## Li2CoCrO4 (P2/m), Fe substituting for Co, 1 in 8
HSEsol results
remark: doubtful: the cell isn't fully relaxed
calculated largest spacing between adjacent energy levels near the Fermi level: 3.158 eV
calculated E_LUMO − E_HOMO: 3.158 eV
total spin moment per cell: 5 μ_B
maximum local spin moment: 4.115 μ_B

## monoclinic K₃InP₂ (C2/c), tellurium incorporated on the phosphorus sublattice, on 1 of 8 sublattice sites
HSE results
remark: doubtful
total spin moment per cell: 0.500 μ_B
maximum local spin moment: 0.052 μ_B

## hexagonal HfMo₂N₃(101̄0) slab (P6₃22), d_slab = 4.3 Å
GGA-PBEsol results
surface energy γ: 2.72 J m-2

## SrSeO3 (P21/m), (100) surface, 16.9 Å film
GGA-PBEsol results
ionization potential (IP): 5.21 eV

## rhombohedral PtPdNi₂ (R3̄m)
r²SCAN results
N(E) within ~0.2 eV of E_F: 0.974 states/eV per atom
spin polarization ratio near the Fermi energy: -39.11 %
maximum local spin moment: 0.983 μ_B

## hexagonal ordered Ba₀.₇₅Sr₀.₂₅(112̄0) slab (P6̄m2), d_slab = 4.3 Å
r²SCAN results
N(E) within ~0.2 eV of E_F: 2.191 states/eV per atom

## monoclinic YSc₃Al₂N₆ (C2/m)
r²SCAN results
calculated largest spacing between adjacent energy levels near the Fermi level: 0.774 eV
calculated E_LUMO − E_HOMO: 0.774 eV

## orthorhombic BaCaZnBi₂(100) slab (Cmc2₁), d_slab = 7.1 Å
vdW-DF3-opt1 results
ionization potential (IP): 3.73 eV

## TiMnCoGe (F-43m)
SevenNet-0 (machine-learned potential) results
remark: without LO-TO splitting
maximum zone-center phonon frequency (no LO-TO splitting): 210 1/cm

## tetragonal Co₂PdAl₃(110) slab (P4/mmm), d_slab = 7.9 Å
GAM results
E_vac − E_F: 4.67 eV

## orthorhombic ZrPd₂Si₂(010) slab (Cmc2₁), d_slab = 22.4 Å
r²SCAN results
nearest-neighbor distance averaged over all atoms: 2.447 angstrom
slab thickness d between the centres of the outermost atoms: 21.33 angstrom
minimum atomic pair distance r_min: 2.310 angstrom

## orthorhombic Pb₂SnS₃(010) slab (Pmmn), d_slab = 18.6 Å
HISS results
E_vac − E_CBM: 2.85 eV

## Mg2RuGa (P63/mmc), Mn substituting for Ru, 1 in 8
PET-OMat-S (machine-learned potential) results
substitution energy: 0.96 eV

## Zr4Rh4SbAs3 (P-43m)
GGA-PBEsol results
aggregate compressional wave velocity V_P: 5.465 km/s
polycrystalline transverse sound velocity: 2.806 km/s
θ_D^el: 351.5 K

## monoclinic Tl₃SeF(010) slab (P2₁/m), d_slab = 8.4 Å
r²SCAN results
ionization potential (IP): 4.53 eV

## orthorhombic Ag₄Zn₂Al (Cmmm)
HSE results
remark: doubtful
N(E) within ~0.4 eV of E_F: 0.235 states/eV per atom

## Sn2PtSe6 (C2/m), P substituting for Se (next to 1 Pt and 2 Sn), 1 in 18
HSE results
calculated largest spacing between adjacent energy levels near the Fermi level: 0.476 eV
calculated E_LUMO − E_HOMO: 0.000 eV

## rhombohedral ScIn₃S₆ (R3)
B1WC results
calculated largest spacing between adjacent energy levels near the Fermi level: 2.337 eV
calculated E_LUMO − E_HOMO: 2.337 eV

## TaVN (P3m1), (11-20) surface, 4.5 Å film
r²SCAN+SOC results
remark: doubtful: it includes the strain energy of another functional's geometry
surface energy γ: 2.91 J m-2

## Tl3BS3 (P21/m), Co substituting for B, 1 in 4
r²SCAN results
remark: doubtful: it includes the strain energy of another functional's geometry
substitution energy: 1.41 eV

## orthorhombic InAlS₂Se (Cmc2₁)
HSE06+D3 results
electron band mass: 0.29 mₑ

## In2ZrCl6 (C2/m), (001) surface, 5.7 Å film
r²SCAN results
ionization potential (IP): 6.83 eV

## monoclinic VTeSe₄ (C2/m)
rVV10 results
enthalpy of formation: -0.26 eV/atom

## monoclinic Zr₂Ti₃V₃N₄ (Pm), sulfur incorporated on the nitrogen sublattice (next to 2 Ti and 4 V), on 1 of 8 sublattice sites
vdW-DF3-opt1 results
N(E) within ~0.4 eV of E_F: 0.693 states/eV per atom

## Ca6O5F (C2/m), (010) surface, 5.1 Å film
HSE results
remark: doubtful: it includes the strain energy of another functional's geometry
surface energy γ: 1.52 J m-2

## trigonal InGeTe₃ (P3̄1m)
HSE06+D3(BJ) results
calculated VBM–CBM gap: 1.08 eV

## monoclinic La₂I₅(110) slab (P2₁/m), d_slab = 7.7 Å
HSE results
remark: doubtful: this k-mesh is coarse for a metal
E_vac − E_CBM: 3.73 eV

## wurtzite gallium arsenide, molybdenum incorporated on the gallium sublattice, on 1 of 18 sublattice sites
PBEsol+DMFT results
largest screened d-shell local moment in the paramagnetic phase: 1.065 μ_B
largest instantaneous d-shell moment m_inst: 1.915 μ_B

## orthorhombic K₂BC₃N₃(010) slab (Fdd2), d_slab = 6.6 Å
r²SCAN+rVV10 results
E_vac − E_CBM: 1.16 eV

## Cs2RbCrF6 (Fm-3m)
GGA-PBEsol results
enthalpy of formation: -2.82 eV/atom

## tetragonal Nb₇Au (P4/mmm), titanium incorporated on the niobium sublattice (site 3 of 3), on 1 of 28 sublattice sites
GGA-PBEsol results
N(E) within ~0.4 eV of E_F: 0.891 states/eV per atom

## platinum (Pt), thin film exposing the (101̄0) face, thickness ~10 Å, Ag replacing the outermost Pt atoms
r²SCAN results
E_vac − E_F: 4.82 eV